Calculated properties

r²SCAN+rVV10 predicts that a freestanding HfO2 membrane with (010) faces and 6 cation layers, derived from the polar oIII polymorph (Pca2_1) (polar c axis, 1 O replaced with Cl (2 Cl per O) on each face of a 26 Å² surface cell) (remark: not checked against measurements) has a mean bond length in cation layer 1 (counted from the surface, mean of both faces) of 2.204 Å, a mean bond length in cation layer 2 (counted from the surface, mean of both faces) of 2.132 Å and a mean bond length in cation layer 3 (counted from the surface, mean of both faces) of 2.132 Å.

r²SCAN+rVV10 predicts that a freestanding Hf0.5Zr0.5O2 membrane with (101) faces and 8 cation layers, derived from the polar oIII polymorph (Pca2_1) (c-axis polarization, alternating hafnium and zirconium planes, uptake of 2 OH⁻ per 37 Å² on the positive face and as many H⁺ on the negative face) (remark: not checked against measurements; it may have no barrier to the lower form; only metastable) has a mean bond length in cation layer 1 (counted from the polarization's positive face) of 2.042 Å, a mean bond length in cation layer 2 (counted from the polarization's positive face) of 2.143 Å, a mean bond length in cation layer 3 (counted from the polarization's positive face) of 2.169 Å, a mean bond length in cation layer 4 (counted from the polarization's positive face) of 2.156 Å, a mean bond length in cation layer 5 (counted from the polarization's positive face) of 2.141 Å and a mean bond length in cation layer 6 (counted from the polarization's positive face) of 2.158 Å.

r²SCAN+rVV10 predicts that a vacuum-separated ZrO2 (110) slab containing 8 cation layers and constructed from the monoclinic structure (space group P21/c) (bare slab subjected to a biaxial strain of +1.5%) (remark: not checked against measurements) has a mean bond length in cation layer 1 (counted from the surface, mean of both faces) of 2.087 Å, a mean bond length in cation layer 2 (counted from the surface, mean of both faces) of 2.145 Å, a mean bond length in cation layer 3 (counted from the surface, mean of both faces) of 2.141 Å and a mean bond length in cation layer 4 (counted from the surface, mean of both faces) of 2.148 Å.